Calculated properties

We ran BEEF-vdW on rev-vdW-DF2 geometries on an ordered monolayer of the carboxylic acid C12H25NO2 (R-COOH → RCOO* + ½ H2, R = 11-aminoundecyl) on bare TiN(100) (3.74 molecules per nm², 1 per cell) (remark: not checked against measurements) and found that its ΔE_rxn per molecule (vs uncoated surface + gas, negative if favourable) is -2.94 eV and its Φ_bare is 3.15 eV.
We ran detailed balance with unit sticking on optB88-vdW//rev-vdW-DF2 on a CH₃I surface species on NiSi(010) with Ni and Si in the outermost layer (axis lengths b < a < c) (remark: the same calculation in rev-vdW-DF2 missed its lab check on binding energies) and found that its log10(k_des/s⁻¹) at 200 °C is 8.4, its log10(k_des/s⁻¹) at 300 °C is 9.5 and its log10(k_des/s⁻¹) at 400 °C is 10.2.
When the gas-phase addition Nb((CH3)3CN)(N(CH3)2)3 + BH3 → NbH(BH2NC(CH3)3)(N(CH3)2)3 is calculated with ωB97X-D3(BJ) (remark: a species has a lower, rearranged form), the Hirshfeld partial charge on Nb in the reaction product is 0.75 e and the Hirshfeld partial charge on B in the reaction product is 0.09 e.
We ran HSE06 on Tc replacing Ge in rutile GeO₂ (P4₂/mnm, no. 136) (net spin 1 μB at charge +2 and 2 μB at charge +1) and found that its total mass-weighted distortion ΔQ (+2/+1) is 0.97 amu^½ Å and its maximum atomic displacement between charge states +2 and +1 is 0.07 angstrom.
We ran r2SCAN on Mg on Al's site next to Si on Al's site in theta-Al2O3 (C2/m) (charge 0, C1 symmetry, atom: the defect's Si, with 4 O as neighbours) and found that its single-atom spring constant k_max along the stiffest direction with all other atoms clamped is 52.2 eV/Å², its on-site IFC (intermediate axis, other atoms fixed) is 43.7 eV/Å² and its self-force constant along the softest principal axis with the rest of the lattice frozen is 36.7 eV/Å².
We ran binary-encounter-Bethe (BEB) theory on G0W0 levels//ωB97X-D3(BJ) on gaseous MoClI (name: chloroiodomolybdenum) (remark: not checked against measurements) and found that its Maxwellian electron-impact ionization rate coefficient at T_e = 2 eV is 7.9e-16 m³/s, its Maxwellian electron-impact ionization rate coefficient at T_e = 3 eV is 5.5e-15 m³/s, its Maxwellian electron-impact ionization rate coefficient at T_e = 5 eV is 3e-14 m³/s and its Maxwellian electron-impact ionization rate coefficient at T_e = 10 eV is 1.3e-13 m³/s.
When heavily doped ZnTe (F-43m) with 3.12% substitution of Te by Br ([Br] = 5.6×10²⁰ cm⁻³) (periodic array of neutral dopants, at the undoped r2SCAN+rVV10 lattice, no spin-orbit coupling) is calculated with TASK on r²SCAN geometries (remark: the same calculation in HSE06 missed its lab check), the calculated band gap change of the undoped host at the same electron concentration in a jellium background is -0.024 eV.
When an O atom (bonded to 4 Ga; 3.14 Å from the defect) at an O vacancy (charge 0; the missing O was bonded to 3 Ga; nearest metals Ga at 1.5 Å, Ga at 1.7 Å, Ga at 2.9 Å, Ga at 3.0 Å and Zn at 3.5 Å) in gallium zinc oxide (amorphous, 5 Ga per 1 Zn) is calculated with r2SCAN (remark: not checked against measurements; a learned potential made the glass; with the core hole its sign may differ), the O 1s binding energy shift in the initial-state approximation, relative to the O mean in the pristine film is 0.06 eV and the initial-state O 1s core-level binding energy shift relative to the same atom in the defect-free structure is -0.22 eV.
We ran PBEsol on HSE06+D3(BJ) geometries on an O vacancy (charge 0; 5.1 Å into the amorphous HfO2 from the interface; nearest its centre are Hf at 2.0 Å, Hf at 2.1 Å and Hf at 2.2 Å) in a stack of amorphous HfO₂/monolayer MoS₂ stack (remark: atoms' shifts narrowly missed their lab check; one small model of the interface) and found that its initial-state contribution to the defect-induced O 1s binding-energy shift ΔE_B of an individual atom 2.6 Å from the defect center (algebraically lower of 2 distinct shifts at that distance) is 0.11 eV, its initial-state contribution to the defect-induced O 1s binding-energy shift ΔE_B of an individual atom 2.6 Å from the defect center (algebraically higher of 2 distinct shifts at that distance) is 0.17 eV, its defect-induced O 1s BE shift in the initial-state approximation (one atom, 2.7 Å from the defect center) is 0.08 eV, its defect-induced O 1s BE shift in the initial-state approximation (one atom, 2.8 Å from the defect center) is 0.09 eV, its defect-induced O 1s BE shift in the initial-state approximation (one atom, 3.2 Å from the defect center) is 0.03 eV and its defect-induced O 1s BE shift in the initial-state approximation (one atom, 3.3 Å from the defect center) is -0.06 eV.
When N ingress at the Si-terminated (112) face of WSi₂ (tetragonal) (the most weakly bound atom of an adsorbed layer of 9.7 N atoms/nm² (8 per cell), with the others left on the surface, from its most stable site up to 2.15 Å deep to that 2.15 to 4.3 Å deep) is calculated with BEEF-vdW + harmonic transition-state theory on rescaled rev-vdW-DF2 geometries and vibrations (remark: not checked against measurements; the layer reconstructs the surface, and other reconstructions may be lower), the log₁₀[k(200 °C)/s⁻¹] is -20.3, the log₁₀[k(300 °C)/s⁻¹] is -14.5 and the log₁₀[k(400 °C)/s⁻¹] is -10.4.
When a surface Ti atom (bonded to 5 O and H; 0.9 Å below the adsorbate-free surface's top heavy atom) beside intact adsorbed trisilylamine on bare anatase-phase TiO₂ (101) substrate (coverage 0.86 per nm²) is calculated with r²SCAN on r²SCAN+rVV10 geometries (remark: at best metastable, as a reacted form is lower), the Ti Bader charge (ground state) is 2.26 e.
We ran rev-vdW-DF2 on the decomposition of surface-bound MoOCl₄ to surface-bound MoOCl₃ and Cl on Mo(321) with 7.2 coadsorbed CH₃ per nm² (1.11 nm² cell) (remark: this method missed its lab check on clean surfaces' barriers; the saddle has no imaginary mode on a rigid slab; the layer rearranges into a higher form than its reference, and a lower one may exist; the search may have missed a lower arrangement of the layer; any barrier to entering the layer is left out) and found that its E_a,app (from the gas-phase reactant) is -3.00 eV.
When the band of the bend of OH bonded to two Hf (the 2nd highest in wavenumber of 4 such; one mode per cell) at the reacting site after the step O-H* + SiCl4 → O-SiCl3* + HCl on HfO₂(-111) (monoclinic, hydroxylated, terminal OH 2.3/nm², bridging OH 2.3/nm²) (1.3 nm² cell) is calculated with r²SCAN+rVV10 (remark: not checked against measurements; the product may have lower forms), the IR intensity per cell with the field normal to the surface is 0.4 km/mol.
When the gas-phase silylation Ti(CH3)2Cp2 + Si2H6 → Ti(SiH3)(CH3)Cp2 + SiH3CH3 is calculated with ωB97X-D3(BJ), the distance between the Ti and C atoms of the reacting bond in the first reactant is 2.14 angstrom, the first-reactant Mayer bond order for the Ti–C bond that undergoes reaction is 1.11, the q(Ti) (Hirshfeld, reactant 1) is 0.34 e, the reacting Si–Si bond distance in reactant 2 is 2.33 angstrom, the Mayer bond order (MBO) of the second reactant's reacting Si–Si bond is 0.95 and the partial atomic charge (Hirshfeld) on the reacting silicon of the second reactant is 0.2 e.
We ran r²SCAN+rVV10 on the reaction Hf-O + CH3OH → Hf-OCH3 + H-O of one molecule with one Hf-O bond in a-HfSiO₄ (at the bond with the lowest transition state found) (remark: barely checked against measurements; a learned potential made the glass; probably about 0.2 eV too low, to judge by coupled cluster on molecules; the search is unsure in glasses with a metal; includes the molecule's move from another atom, where it may react more easily) and found that its ΔE‡ relative to the molecule's lowest minimum beside the bond is 0.35 eV.
When a C atom (bonded to 3 H and C; one of 3 alike) of intact adsorbed dicobalt hexacarbonyl tert-butylacetylene on clean Rh(111) surface (coverage 1.01 per nm²) is calculated with r²SCAN ΔSCF on r²SCAN+rVV10 geometries (remark: not checked against measurements; partly dissociated, with a bond stretched by over 18%; at best metastable, as a reacted form is lower; a charge-transfer final state, so the main line may lie higher), the core-level C 1s binding-energy shift (relative to C bonded to 3 H and C in gaseous CCTBA, after adding the adsorbate-free surface's work function) is -1.30 eV and the final-state (screening) part of the C 1s shift (relative to C bonded to 3 H and C in gaseous CCTBA, after adding the adsorbate-free surface's work function) is -1.53 eV.
We ran RPBE on rescaled r²SCAN geometries on an extra He atom in amorphous Ta36Si14N50 (mean over cells, most stable site half filled in equilibrium with ideal He gas) (remark: not checked against measurements; a cell of the glass isn't fully settled; the glass itself settled at a site, which makes this unsure; a most stable site has a host atom moved to another place, and a lower one may have been missed; a learned potential made the glass) and found that its log₁₀ P (gas pressure P in bar) at 25 °C is 20.7, its log₁₀ P (gas pressure P in bar) at 100 °C is 17.7 and its log₁₀ P (gas pressure P in bar) at 400 °C is 12.4.
When an O atom (neighbours Ga at 1.85 Å (which has 5 O), Ga at 1.87 Å (4 O), Ga at 1.95 Å (5 O); 2.57 Å from the defect) at an O vacancy holding one H (charge -1; as H on metal; the missing O was bonded to 3 Ga; nearest metals Ga at 1.7 Å, Ga at 1.7 Å, Ga at 2.0 Å, Ga at 3.3 Å and Ga at 3.3 Å) in amorphous Ga₂O₃ is calculated with r2SCAN (remark: not checked against measurements; a learned potential made the glass; metals trap two of the electrons; without the cell's charged background, about 0.2 eV higher per unit of positive charge; with the core hole its sign may differ), the O 1s binding energy shift in the initial-state approximation, relative to the O mean in the pristine film is -0.13 eV and the initial-state O 1s core-level binding energy shift relative to the same atom in the defect-free structure is -0.50 eV.
We ran binary-encounter-Bethe (BEB) theory on G0W0 levels//ωB97X-D3(BJ) on gaseous GaH(OH2) (name: aquahydridogallium) (remark: not checked against measurements) and found that its total EI cross section (8 eV) is 0.132 Å², its total EI cross section (10 eV) is 0.824 Å², its total EI cross section (12 eV) is 1.42 Å², its total EI cross section (15 eV) is 2.37 Å², its total EI cross section (20 eV) is 3.74 Å² and its total EI cross section (30 eV) is 5.51 Å².
When Ce-doped ZnO (P63mc, 2.78% of Zn sites substituted, 1.2×10²¹ cm⁻³) (periodic array of neutral dopants, at the undoped r2SCAN lattice, site symmetry m, no spin-orbit coupling) is calculated with r2SCAN (remark: not checked against measurements; another form is close in energy, and other methods may prefer it), the mean energy of the second-lowest majority-spin Ce f level in the conduction band (above the valence band edge) is 3.59 eV, the bottom of the second-lowest majority-spin Ce f level in the conduction band (above the valence band edge) is 3.18 eV, the top of the second-lowest majority-spin Ce f level in the conduction band (above the valence band edge) is 4.04 eV, the filling of the second-lowest majority-spin Ce f level in the conduction band is 0.0 % and the share on Ce of the second-lowest majority-spin Ce f level in the conduction band is 84 %.
We ran r²SCAN+rVV10 on a free-standing (010) slab of polar orthorhombic (Pca21) Hf₀.₅Zr₀.₅O₂ with 6 cation layers (polar axis c, Hf and Zr in alternate planes, 2×1 cell, bare, doped with 1 Ge for Hf per 53 Å² cell, dopants in the second cation layer) (remark: not checked against measurements; the k-mesh can miss a band edge) and found that its ionization energy (IE) on the side nearer the dopant atoms is 8.23 eV, its ionization potential on the side away from the dopants is 8.07 eV, its electron affinity χ on the dopant side is 4.33 eV, its electron affinity of the far surface is 4.17 eV and its calculated energy gap (counting any surface states) is 3.90 eV.
When the recoil ejection of F from the surface of bare buckled-dimer Ge(100)-p(2×2) + F (4.7 nm⁻²) (kick along the outward normal to the F atom, which has 1 F-Ge bond to the surface and is outermost, 1.28 nm² cell at 0 K) is calculated with r²SCAN molecular dynamics (remark: this method missed its lab check on differences between elements' cohesive energies; from the kinematics of one elastic head-on hit from behind, so not a sputtering threshold), the minimum incident He ion energy to reach the recoil threshold is 8.87 eV, the minimum incident Ne ion energy to reach the recoil threshold is 5.10 eV, the minimum incident Ar ion energy to reach the recoil threshold is 5.83 eV, the minimum incident Kr ion energy to reach the recoil threshold is 8.46 eV, the minimum incident Xe ion energy to reach the recoil threshold is 11.5 eV and the minimum electron kinetic energy needed to reach the recoil threshold is 42.4 keV.
We ran HSE06 at r²SCAN's lattice on Be replacing Ga in GaSb (charge -1, Td symmetry) and found that its ⟨d(Be–Sb)⟩ (defect Be, 4 neighbors, 64-site cell, 1 k-point) is 2.480 angstrom.
When a Zn atom (bonded to 4 O; 3.49 Å from the defect) at an O vacancy (charge 0; the missing O was bonded to 3 In and 1 Zn; nearest metals Zn at 1.9 Å, In at 1.9 Å, In at 2.1 Å, In at 2.3 Å and Ga at 3.3 Å) in amorphous indium gallium zinc oxide with an atomic ratio of In:Ga:Zn = 2:1:3 is calculated with r2SCAN (remark: not checked against measurements; a learned potential made the glass; with the core hole its sign may differ), the Zn 1s binding energy shift in the initial-state approximation, relative to the Zn mean in the pristine film is 0.19 eV and the initial-state Zn 1s core-level binding energy shift relative to the same atom in the defect-free structure is 0.04 eV.
We ran r2SCAN on a Ga atom (bonded to 5 O; 3.35 Å from the defect) at interstitial H (charge -1; as H on metal; nearest metals Ga at 1.7 Å, Zn at 1.8 Å, Ga at 2.8 Å, Ga at 3.0 Å and Ga at 3.1 Å) in amorphous indium gallium zinc oxide with an atomic ratio of In:Ga:Zn = 1:4:1 (remark: not checked against measurements; a learned potential made the glass; usually not the lowest form at this charge; without the cell's charged background, about 0.2 eV higher per unit of positive charge; with the core hole its sign may differ) and found that its Ga 1s binding energy shift in the initial-state approximation, relative to the Ga mean in the pristine film is -0.32 eV and its initial-state Ga 1s core-level binding energy shift relative to the same atom in the defect-free structure is -0.09 eV.
We ran r²SCAN-D4//ωB97X-D3(BJ) on the gas-phase dissociative electron attachment e⁻ + Pt(OH)(dmap) → Pt(OH) + dmap⁻ (dmap: 1-dimethylamino-2-propoxo) (remark: not checked against measurements) and found that its minimum energy thermochemically required for the reaction at 0 K is 2.40 eV.
We ran r2SCAN on F on C's site next to Mg on Si's site in 4H-SiC (P63mc) (4H polytype, charge -1, on the C site with 4 Si at 1.89 Å and the Si site with 4 C at 1.89 to 1.90 Å) (remark: such values missed their lab check) and found that its initial-state C 1s BE shift vs. the perfect crystal (avg. of 2 atoms, 2.3 Å from defect center) is -1.63 eV, its Si 2p XPS binding energy shift from the pristine host (initial-state approximation, one atom 2.5 Å away from the defect center) is 0.47 eV, its initial-state Si 2p BE shift vs. the perfect crystal (avg. of 2 atoms, 2.7 Å from defect center) is -0.23 eV, its C 1s XPS binding energy shift from the pristine host (initial-state approximation, one atom 2.8 Å away from the defect center) is -1.43 eV, its initial-state Si 2p BE shift vs. the perfect crystal (avg. of 2 atoms, 2.9 Å from defect center) is -0.54 eV and its initial-state C 1s BE shift vs. the perfect crystal (avg. of 2 atoms, 3.1 Å from defect center) is -0.39 eV.
We ran RPBE//r²SCAN+rVV10 on the reaction Hf* + F* + HNMe2(g) → Hf(NMe2)* + HF(g) at a top Hf atom (originally bonded to 6 F; already out on the surface, 6.3 Å from its lattice site) on fluorinated m-HfO₂(-111) with 18.3 F/nm² (in a rebuilt form of the surface, 1.31 nm² cell) (remark: not checked against measurements; includes a rearrangement of the surface; the surface has many rebuilt forms, and lower ones may exist; the surface is metastable, as it has a lower form) and found that its reaction energy of the ligand's uptake is 1.80 eV.
We ran r²SCAN ΔSCF on r²SCAN+rVV10 geometries on a C atom (in a molecule with no bond to the surface; bonded to 2 H and 2 C) of intact adsorbed (3-aminopropyl)triethoxysilane on β-Si₃N₄(0001) slab terminated by 6.0 NH₂ and 6.0 NH per square nanometer of surface (coverage 0.67 per nm²) (remark: not checked against measurements) and found that its core-level C 1s binding-energy shift (relative to C bonded to 2 H and 2 C in gaseous APTES) is -0.85 eV, its initial-state part of the C 1s shift (relative to C bonded to 2 H and 2 C in gaseous APTES) is 0.02 eV and its final-state (screening) part of the C 1s shift (relative to C bonded to 2 H and 2 C in gaseous APTES) is -0.87 eV.
We ran r2SCAN on an O atom (bonded to 1 Ga and 2 Zn; 3.05 Å from the defect) at an O vacancy holding one H (charge -1; as H on metal; the missing O was bonded to 1 Ga and 2 Zn; nearest metals Zn at 1.4 Å, Ga at 1.6 Å, Zn at 2.3 Å, Zn at 3.2 Å and Zn at 3.3 Å) in gallium zinc oxide (amorphous, 1 Ga per 2 Zn) (remark: such values missed their lab check; a learned potential made the glass; metals trap two of the electrons, and in HSE06 such forms are almost never as stable as charge +1) and found that its electric quadrupole coupling constant C_Q of the O-17 nucleus is 4.82 MHz and its η_Q is 0.80.
When a defect pair of Hf replacing Al and an Al vacancy in AlN (charge -1, spin 1/2, about C1 symmetry, nucleus: Hf with 5 N at 1.93 to 2.54 Å, part of the defect, 4.3 Å from the atom with the most spin) is calculated with PBEsol on HSE06 geometries (remark: the isotropic part lacks core polarization), the ¹⁷⁷Hf Fermi contact hyperfine interaction is -0.22 MHz and the ¹⁷⁷Hf anisotropic hyperfine parameter b (A∥ = a + 2b) is 0.11 MHz.
When the reaction SiBr2CH3* → CH3* + SiBr2* on W(110) is calculated with harmonic transition-state theory on optB88-vdW//rev-vdW-DF2 (remark: the same calculation in rev-vdW-DF2 missed its lab check on barriers; the barrier may be far too high, as the path may not begin at the reactant's lowest pose; only an estimate, as no saddle converged; a reactant or product has no intact minimum; further bonds break past the saddle), the log10(k_f/s⁻¹) at 200 °C is -4.1, the log10(k_f/s⁻¹) at 300 °C is -1.1 and the log10(k_f/s⁻¹) at 400 °C is 1.0.